Computed values

| Compound | Space group | Functional | Volume [Å³ per atom] |
|---|---|---|---|
| YRhGa4Al | P4/mmm, #123 | r2SCAN meta-GGA | 18 |
| LaZn2Ge2 | I4/mmm, #139 | r2SCAN meta-GGA | 20 |
| CaSn4Se5 | Immm, #71 | r²SCAN+rVV10 | 27 |
| ZnGa6Al2 | P-6m2, #187 | r2SCAN meta-GGA | 17 |
| La6GeSb2Se3 | C2/m | r²SCAN+rVV10 | 31 |
| K3Cu2InF9 | C2/m, #12 | r2SCAN meta-GGA | 14 |
| ordered Hf0.5Zr1.5Ni | Fmm2, #42 | r2SCAN meta-GGA | 18 |
| BiAlGeO5 | Pbam, #55 | r2SCAN meta-GGA | 11 |
| YAsTe | Pnma, #62 | r²SCAN+rVV10 | 25 |
| Pb2CdS3 | Imm2 | r²SCAN+rVV10 | 25 |
| LaCe2MoN5 | I4/mcm, #140 | r2SCAN meta-GGA | 15 |
| RbAcSe2 | R-3m | r²SCAN+rVV10 | 36 |
| PdIn | C2/m | r2SCAN meta-GGA | 19 |
| CaMg2Ga4 | C2/c, #15 | r2SCAN meta-GGA | 21 |
| C8H10Cl6Mo2O5S | P-1, #2 | r²SCAN+rVV10 | 14 |
| RbAsSe3 | P21 | r²SCAN+rVV10 | 31 |
| KBa2V2F11 | C2/m, #12 | r²SCAN+U | 17 |
| Cs2PbCu2Cl6 | C2/m, #12 | r²SCAN+rVV10 | 30 |
| ordered InI0.25Br0.75 | Cmmm, #65 | r²SCAN+rVV10 | 37 |
| Rb3Sc2ThTe6 | C2/m, #12 | r²SCAN+rVV10 | 35 |
| triclinic Rb-feldspar (RbAlSi3O8) | - | r2SCAN meta-GGA | 14 |
| SrMgPt | Pnma, #62 | r2SCAN meta-GGA | 24 |
| Y7SbSe5 | Cmcm, #63 | r²SCAN+rVV10 | 25 |
| TlCaAsI6 | P312 | r²SCAN+rVV10 | 42 |